PBEsol+DMFT predicts that C10H24Cu2N4O8 (space group P-1) (at 4 GPa) (remark: not the ground state) has a largest screened d-shell local moment in the paramagnetic phase of 0.813 Bohr magnetons and a largest instantaneous d-shell magnetic moment of 0.917 Bohr magnetons.